Calculated properties

Calculations on NH2 on Ru(0001) with 1.3 hfac nm⁻² preadsorbed (1.59 nm² cell, hfac: hexafluoroacetylacetonate) with RPBE//rev-vdW-DF2 (remark: the same calculation in rev-vdW-DF2 missed its lab check on clean surfaces) yield a ΔE_form (ref. NH3(g) and H2(g)) of -0.14 eV.
Calculations on Ir(CH2CHCH)* → Ir* + CH2CHCH* (IrAl(110), Al/Ir-terminated, precovered with 5.9 Al(CH3) nm⁻²) (simulation cell of 1.02 nm² in the surface plane) with RPBE//rev-vdW-DF2 (remark: the clean surface was searched harder than the layer; the saddle is mainly another motion than the bond's breaking) yield a change in apparent activation energy relative to the clean surface, both measured from the gas phase of 0.66 eV.
With B3LYP-D4/C-PCM with no outer waters, we obtain for [Fe(C2H8N2)(OH)(H2O)3]+ (solvent: water) (distorted octahedral, quintet, ligand bound by 2 amine N; ligand, in any protonation state: ethylenediamine) a harmonic wavenumber of the highest-frequency mode of 3836 cm^-1.
With r²SCAN on r²SCAN+rVV10 geometries, we obtain for 2H-MoTe2 (P63/mmc) substitutionally doped with technetium to 5.4×10²⁰ cm⁻³ (4.17% of the molybdenum sites) (no SOC, bulk layered, periodic neutral dopants at the undoped r2SCAN+rVV10 lattice constants, mm2 site) (remark: not checked against measurements; another form is close in energy, and other methods may prefer it) an electron–dopant scattering potential (rms matrix element × cell volume) for states 0.59 Å⁻¹ apart and 0.02 eV from the band edge of 53 eV Å³.
With HSE06 on r²SCAN geometries, we obtain for an O atom (bonded to 2 In and 1 Zn; 2.95 Å from the defect) at an O vacancy with one H 4.0 Å away (charge -1; as H on metal; the missing O was bonded to 4 In; the metals nearest to the vacant site are In at 1.7 Å, In at 1.9 Å, In at 2.0 Å, Zn at 3.7 Å and Ga at 3.8 Å) in non-crystalline In–Ga–Zn oxide with [In]:[Ga]:[Zn] = 4:1:1 (remark: such values missed their lab check; a learned potential made the glass; metals trap two of the electrons, and in HSE06 such forms are almost never as stable as charge +1) a ¹⁷O quadrupole coupling constant (C_Q) of 4.05 MHz.
With RPBE, we obtain for diffusion of Mg along the fcc Rh Σ5 (310)[001] symmetric tilt GB (remark: the same calculation in r2SCAN missed its lab check; may depend on the cell's width) an Em(Mg_i) along [001], interstitial or interstitialcy of 0.86 eV.
With r²SCAN, we obtain for a vacancy of Si next to interstitial H in 4H-SiC (space group P63mc) (in its lowest form at each charge) (remark: not checked against measurements) a defect relaxation volume for q = 0 of 3.8 Å^3, a dE_f/dε for biaxial strain in the (001) plane, tension positive, q = 0 of -78 meV/%, a minimum ∂E_form/∂ε over orientations, uniaxial tension along [100] with lateral relaxation, charge state 0 of -48 meV/% and a dE_f/dε for uniaxial stress ∥ [100] (ε > 0 in tension, q = 0, max. over orientations) of -23 meV/%.
Calculations on C-site O impurity at the Frank partial bounding an extrinsic stacking fault in carbon (C) (space group No. 227) (Burgers vector 1/3⟨111⟩, line along ⟨110⟩, fault plane (111), core structure: 5/7 ring, with every atom fourfold, one defect per 10.1 Å of line) with r²SCAN (remark: not checked against measurements) yield a (+1/0) transition level above the bulk valence band maximum for the defect at the dislocation core of 1.07 eV, a (0/-1) transition level above the bulk valence band maximum for the defect at the dislocation core of 2.67 eV, a charge transition level ε(+1/0) in the bulk, relative to the VBM of 1.48 eV and a charge transition level ε(0/-1) in the bulk, relative to the VBM of 3.55 eV.
Calculations on a-Ir30Ta45N25 (melt-quenched, static structure) with PBEsol + Kubo-Greenwood (remark: the same calculation in r2SCAN missed its lab check on glasses; a learned potential made the glass) yield a ρ(T → 0) of 225 μΩ cm.
With ωB97M-V/SMD//B3LYP-D4, we obtain for Si-H bond oxidation by aqueous ClO⁻ (SiGe cluster model SiH2(GeH3)-H) (1 M etchant, +3 explicit H2O, multi-step oxidation) (remark: this method missed its lab check; only the oxidant's O transfer was searched, and its Cl transfer may be much faster) an effective activation Gibbs energy at 25 °C (maximum rise above the lowest preceding minimum, reactants included) of 93.3 kJ mol⁻¹, a log10 of the Eyring rate constant per bond (s⁻¹) at 25 °C and 1 M etchant of -3.5 and an Eyring log(k2/M⁻¹ s⁻¹) per bond at 25 °C and infinite dilution of -3.5.
Calculations on an O atom (bonded to 1 In, 1 Ga and 2 Zn; 3.21 Å from the defect) at an O vacancy holding one H (charge +1; as H on metal; the missing O was bonded to 2 In and 2 Zn; nearest metals Zn at 1.9 Å, Zn at 2.0 Å, In at 2.2 Å, In at 2.4 Å and Ga at 3.3 Å) in non-crystalline In–Ga–Zn oxide with [In]:[Ga]:[Zn] = 5:1:3 with r²SCAN (remark: not checked against measurements; a learned potential made the glass; without the cell's charged background, about 0.2 eV higher per unit of positive charge; with the core hole its sign may differ) yield a ΔEB(O 1s, initial state) with respect to the pristine-film O average of 0.25 eV and an initial-state contribution to the O 1s binding energy shift, referenced to the same atom with no defect present of 0.09 eV.
With r²SCAN on HSE06 geometries, we obtain for Ge on Ga's site next to Mn on Ga's site in wurtzite GaN (space group P63mc) (charge +1, spin 2, about C1 symmetry, nucleus: N with 1 Mn at 1.92 Å and 3 Ga at 1.97 Å, 1.92 Å from the atom with the most spin) an e²Qq/h (¹⁴N) of 0.88 MHz and a net spin within the atom's Voronoi cell of -0.057 electrons.
Calculations on the reaction Ta(NMe2)5 → Ta(NMe2)4* + NMe2* (dissociative adsorption) on bare α-quartz SiO2(0001), closed by siloxane bridges (1.44 nm² cell) with HSE06-D3(BJ)//r²SCAN+rVV10 (remark: another bond may react more easily; may be largely strain; one edge is a state of the slab's back) yield a calculated band gap Eg of the thin slab with its surface states in the product-adsorbed configuration of 4.08 eV.
Calculations on the Si-Si pair (SiY–SiY) in cubic yttrium oxide (charge +1, spin 1/2, on the Y site with 6 O at a mean 2.28 Å and the Y site with 6 O at a mean 2.28 Å, about C1 symmetry, nucleus: Y with 6 O at 2.25 to 2.81 Å, 3.82 Å from the atom with the most spin) with r²SCAN on HSE06 geometries (remark: this charge is never the stable one) yield a net spin within the atom's Voronoi cell of 0.205 electrons.
With ωB97M-V/C-PCM//B3LYP-D4, we obtain for the reaction of H3PO4 with Ge(OH)3–OSiH3 (model compound for oxidized SiGe) that cleaves the Ge–O linkage in aqueous solution (with 1 additional explicit H₂O, etchant 1 mol/L, alternative associative mechanism, not the lowest-barrier path found) (remark: this method missed its lab check) an effective activation Gibbs energy at 25 °C (maximum rise above the lowest preceding minimum, reactants included) of 50.5 kJ mol⁻¹.
Calculations on C on O's site next to C on O's site in monoclinic ZrO2 (space group P21/c) (charge -1, spin 1/2, on the O site with 4 Zr at a mean 2.21 Å and the O site with 3 Zr at a mean 2.09 Å, about C1 symmetry) with r²SCAN on HSE06 geometries (remark: this charge is never the stable one) yield an integrated spin density summed over all C sites of 0.54 electrons, an integrated spin density summed over all O sites of 0.16 electrons and an integrated spin density summed over all Zr sites of 0.30 electrons.
With r²SCAN+rVV10, we obtain for H-covered Nb(110) at a coverage of 3.3 H atoms/nm², starting from the clean surface (lateral cell area of 0.92 nm²) a mean Bader charge per added hydrogen atom bonded to 3 Nb of -0.61 e and an average H-Nb distance for added H with 3 bonded Nb neighbors of 2.040 angstrom.
With harmonic transition-state theory on r²SCAN+rVV10//rev-vdW-DF2, we obtain for the elementary step chd* → cyclo[CH2CHCHCHCHCH]* + H* on Ir(111) with coadsorbed CO at 5.8 per nm² (1.03 nm² cell, chd: 1,3-cyclohexadiene) (remark: the same calculation in rev-vdW-DF2 missed its lab check on clean surfaces' barriers; the layer rearranges into a higher form than its reference, and a lower one may exist; any barrier to entering the layer is left out; may be too fast, as any rise to the separated fragments isn't counted) a base-10 logarithm of the reaction probability per incident gas molecule at 300 °C, if not blocked by the layer of 0.0.
Calculations on the transition state in the aqueous cleavage of the Ti-N bond of Ti(OOH)(OH)2-NHTi(OH)3 (a cluster model of titanium nitride in peroxide) by water (3 further explicit waters, in pure water, hydrolysis; at this point: Ti-N breaks and H transfer) with ωB97M-V/SMD//B3LYP-D4 yield a Wiberg bond index of the Ti–N bond to the leaving group of 0.08, an intrinsic atomic orbital partial charge on the central titanium atom of 1.48 e and a net atomic charge of the leaving N from IAO population analysis of -0.91 e.
Calculations on a Zn atom (neighbours O at 1.88, 1.93 and 1.99 Å; nearest metal Zn at 2.73 Å; 3.28 Å from the defect) at an O vacancy (charge +2; the missing O was bonded to 2 Ga and 1 Zn; nearest metals Ga at 1.8 Å, Zn at 1.9 Å, Ga at 2.7 Å, In at 3.1 Å and Zn at 3.1 Å) in amorphous In-Ga-Zn oxide (In:Ga:Zn = 1:3:6) with HSE06 on r²SCAN geometries (remark: such values missed their lab check; a learned potential made the glass) yield a ⁶⁷Zn quadrupole coupling C_Q (eQV_zz/h) of 40.5 MHz and an electric-field-gradient (EFG) asymmetry η of 0.82.
Calculations on an O atom (bonded to 2 Hf at 1.90 to 1.94 Å with an angle of 142°; 0.8 Å from the defect's centre; 2.4 Å into the amorphous HfO2 from the interface at the Ga face (0001) of GaN) at an O vacancy (charge 0; 2.5 Å into the amorphous HfO2 from the interface at the Ga face (0001) of GaN) in a stack of HfO2 on GaN(0001) with PBEsol ΔSCF on HSE06 geometries (remark: atoms' shifts narrowly missed their lab check; one small model of the interface; atoms move off their sites) yield an O 1s CLS vs. mean BE inside defect-free a-HfO2 of -0.79 eV, an initial-state contribution to the O 1s core-level shift relative to the mean line position inside defect-free amorphous HfO2 of -0.67 eV and a final-state shift ΔEFS(O 1s) vs. the mean line inside a-HfO2 without the defect of -0.12 eV.
With r²SCAN, we obtain for the recoil ejection of SiBr from the surface of Si(111) with singly terminated top-layer atoms (2.6 per nm² carrying Br instead of H, any others keeping H) (SiBr recoiling as a unit along the outward normal, bound to the surface by 3 Si–Si bonds, its Si initially 2.25 Å below the uppermost atom, 1.15 nm² supercell at 0 K) (remark: Bader's method divides the host's own bonds unreliably) a q_Bader of the kicked Si (before the kick) of 0.55 e and a pre-recoil average Bader net charge of the silicon atoms bonded to it of 0.02 e.
With DD-PBE0 on HSE06 geometries, we obtain for the Ga-vacancy pair (GaTi–VO) in rutile titanium dioxide (space group No. 136) (charge +2, spin 1/2, about C1 symmetry, nucleus: O with 2 Ti at 1.91 to 2.00 Å and 1 Ga at 1.96 Å, 2.67 Å from the atom with the most spin) an isotropic part of the ¹⁷O hyperfine tensor of -3.16 MHz, a ¹⁷O anisotropic hfi parameter (A∥ − a)/2 of -5.25 MHz, a ¹⁷O quadrupole coupling constant of -3.15 MHz and a net spin within the atom's Voronoi cell of 0.028 electrons.
Calculations on the aqueous cleavage of the Ge-Ge bond of Ge(OGeH3)2(GeH3)-GeH3 (a cluster model of germanium under its native oxide) by water (pure water, 3 explicit water molecules added, via the associative pathway) with LC-ωPBE-D3(BJ)/SMD//B3LYP-D4 (remark: this method missed its lab check) yield a relative Gibbs energy of the pre-reactive complex (25 °C, separated reactants as zero) of 11.0 kJ mol⁻¹, a free energy of intermediate 1 (adduct) at 25 °C with respect to the separated reactants of 102.2 kJ mol⁻¹, a ΔG‡ of TS2 (Ge–Ge scission, 25 °C) measured from the separated reactants of 150.2 kJ mol⁻¹, a G(INT2) − G(separated reactants) at 25 °C (bond broken, new group on the center) of 139.8 kJ mol⁻¹ and a Gibbs free energy of the product complex relative to the separated reactants at 25 °C of -2.2 kJ mol⁻¹.
With binary-encounter-Bethe (BEB) theory on G0W0 levels//ωB97X-D3(BJ), we obtain for gaseous SnMe(OH)2 (name: dihydroxo(methyl)tin) (remark: not checked against measurements) a Maxwellian electron-impact ionization rate coefficient at Te = 2 eV of 3.3e-16 m³/s, a Maxwellian electron-impact ionization rate coefficient at Te = 3 eV of 2.5e-15 m³/s, a Maxwellian electron-impact ionization rate coefficient at Te = 5 eV of 1.6e-14 m³/s and a Maxwellian electron-impact ionization rate coefficient at Te = 10 eV of 7.9e-14 m³/s.
With HSE06 ΔSCF on r²SCAN+rVV10 geometries, we obtain for an N atom (in C10H30N5Ta; bonded to 2 C and Ta, and to Ga of the surface; one of 2 alike) of reacted Ta(NMe2)5 (split into C8H24N4Ta (on Ga and O) and C2H6N (on Ga)) on bare a-InGaZnO4 (θ = 0.86 nm⁻²) (remark: not checked against measurements; one small patch, and a learned potential made the glass; other products may be lower) a N 1s core-level shift referenced to N with 2 C neighbours and one Ta neighbour in Ta(NMe2)5 vapour, averaged over 5 such atoms of 1.41 eV.
Calculations on an F atom (bonded to C, and to W of the surface; one of 3 alike) of intact adsorbed hexafluorobutadiene on clean W(110) surface (θ = 0.88 nm⁻²) with RPBE ΔSCF on r²SCAN+rVV10 geometries (remark: its lab check passed, but had no case like this; at best metastable, as a reacted form is lower) yield a F 1s binding energy (referenced to the Fermi level, calibrated to one measured line) of 685.46 eV.
Calculations on the conversion of aqueous [Y(NH2OH)(H2O)7]³⁺ into [Y(NH2O)(H2O)6]²⁺, H2O and H⁺ (ligand, in any protonation state: hydroxylamine) with PBE0-D3(BJ)/SMD//B3LYP-D4 with 12 explicit outer waters (remark: the same calculation in ωB97M-V/SMD missed its lab check; the method's mean absolute error on like measurements is 2.2 log units) yield a pK_a at 25 °C of 5.0.
Calculations on the Hf-Si pair (HfAl–SiAl) in alpha-alumina (q = -2) with r²SCAN (remark: such values missed their lab check) yield an initial-state O 1s core-level binding-energy shift relative to the perfect crystal, averaged over 3 atoms 2.0 Å from the defect center of -1.41 eV, an initial-state O 1s core-level binding-energy shift relative to the perfect crystal, averaged over 3 atoms 2.5 Å from the defect center of -0.77 eV, an initial-state O 1s core-level binding-energy shift relative to the perfect crystal, averaged over 3 atoms 3.3 Å from the defect center of -1.00 eV, an initial-state O 1s core-level binding energy shift relative to the pristine crystal for an atom 4.2 Å from the defect center of -0.35 eV and an initial-state O 1s core-level binding-energy shift relative to the perfect crystal, averaged over 3 atoms 6.1 Å from the defect center of -1.32 eV.
With r²SCAN, we obtain for Se-substituted polar orthorhombic HfO2 (Pca2_1) with Se on 3.12% of the anion sites (zero stress, Hf32O62Se2 supercell, homogeneous switching via Pbcm with O atoms crossing the cation planes) (remark: not checked against measurements) a polarization reversal barrier of 113.4 meV per formula unit, a relative energy of the reversed state (initial state = 0, dopants not redistributed) of 0.1 meV per formula unit and a Ps = ΔP/2 along the c axis of 60.2 μC cm⁻².
Calculations on an O atom (bonded to 1 In and 2 Ga; 3.26 Å from the defect) at an O vacancy (charge +2; the missing O was bonded to 1 In and 2 Ga; nearest metals Ga at 2.3 Å, Ga at 2.4 Å, In at 2.6 Å, Zn at 2.8 Å and Ga at 3.1 Å) in non-crystalline In–Ga–Zn oxide with [In]:[Ga]:[Zn] = 2:3:1 with LAK on r²SCAN geometries (remark: such values missed their lab check; a learned potential made the glass; includes a lasting rearrangement of the glass) yield a ¹⁷O quadrupole coupling constant (C_Q) of 3.91 MHz.
With HSE06 on r²SCAN geometries, we obtain for an O atom (bonded to 2 In and 1 Ga at 1.85 to 2.21 Å) in indium gallium oxide (amorphous, 1 In per 5 Ga) (melt-quench model no. 5, without defects) (remark: such values missed their lab check; a learned potential made the glass) a ¹⁷O quadrupole coupling constant (C_Q) of 5.98 MHz.